Calculated properties

compound, symmetry, case, theory, remark, result
η2-CuAl, -, -, r²SCAN, not checked against measurements, "ρ·λ figure of merit along a (xx, constant mean free path) 14.8 ×10⁻¹⁶ Ω m²; resistivity–mean free path product ρλ, yy component along b, constant-λ approximation 11.0 ×10⁻¹⁶ Ω m²; ρ·λ along zz, constant mean free path 12.0 ×10⁻¹⁶ Ω m²; ρλ product (constant mean free path), xz 1.91 ×10⁻¹⁶ Ω m²; directionally averaged resistivity–mean free path product, constant-λ approximation 12.2 ×10⁻¹⁶ Ω m²"
tetragonal LaRh2P2 (lanthanum rhodium phosphide), P4/nmm, r2SCAN structure, LAK, -, "(ρ₀λ)_a, constant mean free path 15.4 ×10⁻¹⁶ Ω m²; (ρ₀λ)_c, constant mean free path 38.0 ×10⁻¹⁶ Ω m²; resistivity × mean free path (constant MFP, based on direction-averaged conductivity) 19.3 ×10⁻¹⁶ Ω m²"
cubic Li-Tl compound Li3Tl, Fm-3m, r2SCAN structure, LAK, -, ρ₀λ product (constant mean free path approximation) 10.3 ×10⁻¹⁶ Ω m²
orthorhombic La-Mg-Pd compound LaMg2Pd, Cmcm, "r2SCAN structure, axes a < c < b", PBEsol, -, "(ρ₀λ)_a, constant mean free path 13.8 ×10⁻¹⁶ Ω m²; ρ₀λ product along b (constant mean free path approximation) 37.1 ×10⁻¹⁶ Ω m²; (ρ₀λ)_c, constant mean free path 20.7 ×10⁻¹⁶ Ω m²; resistivity × mean free path (constant MFP, based on direction-averaged conductivity) 20.3 ×10⁻¹⁶ Ω m²"
tetragonal Ta3Ru5B2 (tantalum ruthenium boride), P4/mbm, r2SCAN structure, LAK, -, "(ρ₀λ)_a, constant mean free path 226 ×10⁻¹⁶ Ω m²; (ρ₀λ)_c, constant mean free path 15.5 ×10⁻¹⁶ Ω m²; resistivity × mean free path (constant MFP, based on direction-averaged conductivity) 40.9 ×10⁻¹⁶ Ω m²"
rhombohedral Rb-Au-Sn compound Rb4Au7Sn2, R-3m, r2SCAN structure, PBEsol, -, "(ρ₀λ)_a, constant mean free path 53.3 ×10⁻¹⁶ Ω m²; (ρ₀λ)_c, constant mean free path 34.1 ×10⁻¹⁶ Ω m²; resistivity × mean free path (constant MFP, based on direction-averaged conductivity) 44.9 ×10⁻¹⁶ Ω m²"
orthorhombic Ca2InN (calcium indium nitride), Cmcm, "r2SCAN structure, axes a < c < b", r2SCAN with spin–orbit coupling, -, "(ρ₀λ)_a, constant mean free path 17.7 ×10⁻¹⁶ Ω m²; ρ₀λ product along b (constant mean free path approximation) 519 ×10⁻¹⁶ Ω m²; (ρ₀λ)_c, constant mean free path 37.1 ×10⁻¹⁶ Ω m²; resistivity × mean free path (constant MFP, based on direction-averaged conductivity) 35.2 ×10⁻¹⁶ Ω m²"
Heusler LiAg2In, Fm-3m, r2SCAN structure, r²SCAN, -, ρ₀λ product (constant mean free path approximation) 9.52 ×10⁻¹⁶ Ω m²
rhombohedral La2TeI2, R-3m, r2SCAN structure, HSE06, "without dispersion, so weakly bound layers or chains may lie too far apart", "(ρ₀λ)_a, constant mean free path 25.4 ×10⁻¹⁶ Ω m²; (ρ₀λ)_c, constant mean free path 7720 ×10⁻¹⁶ Ω m²; resistivity × mean free path (constant MFP, based on direction-averaged conductivity) 38.0 ×10⁻¹⁶ Ω m²"
tetragonal Sr2Nb5O9 (strontium niobium oxide), P4/mmm, r2SCAN structure, r²SCAN, -, "(ρ₀λ)_a, constant mean free path 21.4 ×10⁻¹⁶ Ω m²; (ρ₀λ)_c, constant mean free path 140 ×10⁻¹⁶ Ω m²; resistivity × mean free path (constant MFP, based on direction-averaged conductivity) 29.9 ×10⁻¹⁶ Ω m²"
cubic Y-Ag compound YAg, Pm-3m, r2SCAN structure, r2SCAN with spin–orbit coupling, -, ρ₀λ product (constant mean free path approximation) 12.6 ×10⁻¹⁶ Ω m²
La2PBr2, P-3m1, r2SCAN structure, PBEsol, "without dispersion, so weakly bound layers or chains may lie too far apart", "(ρ₀λ)_a, constant mean free path 23.1 ×10⁻¹⁶ Ω m²; (ρ₀λ)_c, constant mean free path 2090 ×10⁻¹⁶ Ω m²; resistivity × mean free path (constant MFP, based on direction-averaged conductivity) 34.5 ×10⁻¹⁶ Ω m²"